When a Ga atom (with a share of the trapped electrons; neighbours O at 1.84, 1.96 and 1.99 Å; nearest metal Ga at 2.46 Å; 3.64 Å from the defect) at interstitial H (charge -1; as a hydroxyl; nearest metals Zn at 2.6 Å, In at 2.6 Å, In at 2.7 Å, Ga at 3.0 Å and In at 3.4 Å) in amorphous InGaZnO₄ generated with a cooling rate of 270 K/ps is calculated with LAK on r2SCAN geometries (remark: such values missed their lab check; a learned potential made the glass; metals trap two of the electrons, and in HSE06 such forms are almost never as stable as charge +1), the ⁷¹Ga NMR quadrupolar coupling parameter C_Q is 23.3 MHz and the EFG asymmetry parameter η is 0.20.